Simulation summary

* cubic SrMg(110)/orthorhombic InGaN2(100) [wurtzite (11-20)]: r2SCAN+rVV10 with HSE06 band edges (remark: this method failed a lab check: a barrier's change between two metals on one substrate) electron barrier 0.31 eV, hole barrier 1.28 eV
* TiSe deposited on 6H-SiC(000-1): r2SCAN with HSE06 band edges (remark: this method failed its lab check) electron barrier 1.63 eV, hole barrier 1.28 eV
* Ir deposited on SiGe(001): r2SCAN with HSE06 band edges electron barrier 0.84 eV, hole barrier 0.20 eV
* CoSi2(111) contact to Si(111) in the type-A epitaxial orientation, with germanium substituted for silicon at the interface, 1.95×10¹⁴ atoms/cm²: r2SCAN (remark: an idealized interface; this method failed its lab check) electron barrier 0.26 eV, hole barrier 0.51 eV
* cubic NiSi2(110)/cubic BaSnO3(100): r2SCAN+rVV10 with HSE06 band edges (remark: this method failed a lab check: a barrier's change between two metals on one substrate) electron barrier -0.04 eV, hole barrier 2.63 eV
* C2/m Ni3Sn4(20-1) on Fm-3m Li3Sb(111): r2SCAN+rVV10 with HSE06 band edges (remark: this method failed a lab check: a barrier's change between two metals on one substrate) electron barrier 0.66 eV, hole barrier 0.37 eV
* RhIn deposited on InGaAs2(110): r2SCAN with HSE06 band edges (remark: this method failed its lab check) electron barrier 0.12 eV, hole barrier 0.40 eV
* Au(001)/GaN(11−20): r2SCAN+rVV10 with HSE06 band edges electron barrier 1.51 eV [observed: Au on GaN: Schottky barrier for electrons 1.05 eV (28 nm Au film, C-V)]
* Si0.7Ta0.3O2.15/AlGaAs2 interface: r2SCAN with hybrid band edges (remark: a learned potential made the glass; this method failed its lab check) electron barrier 0.99 eV, hole barrier 5.31 eV
* Cu3Au(111)/Na2O(110): r2SCAN+rVV10 with HSE06 band edges electron barrier 0.98 eV
* P42/mnm RuO2(100) on F-43m AlSb(110): r2SCAN+rVV10 with HSE06 band edges (remark: this method failed a lab check: a barrier's change between two metals on one substrate) electron barrier 0.97 eV, hole barrier 0.58 eV
* Be2P2O7/4H-SiC interface: r2SCAN with hybrid band edges (remark: a learned potential made the glass; this method failed a lab check: barrier for electrons) electron barrier 3.653 eV